First-principles data

Compound; Space group; Theory; Result
PdPtAgZn; P4mm; DFT-r2SCAN; "stiffness coefficient c11 232 GPa; stiffness coefficient c12 106 GPa; stiffness coefficient c13 149 GPa; stiffness coefficient c33 182 GPa; stiffness coefficient c44 76.7 GPa; stiffness coefficient c66 51.8 GPa"
Au4InBi2Sb; I4/mmm; r2SCAN+rVV10; formation enthalpy -0.02 eV per atom
Ca2HfSnO6; P2_1/c; DFT-r2SCAN; "mean Bader basin volume V_Bader of Ca 11.7 Å^3; mean Bader basin volume V_Bader of Hf 9.8 Å^3; mean Bader basin volume V_Bader of Sn 9.7 Å^3; mean Bader basin volume V_Bader of O 13.8 Å^3"
MgV4O8F4; P1; r2SCAN+U; magnetic moment 0.00 μB/atom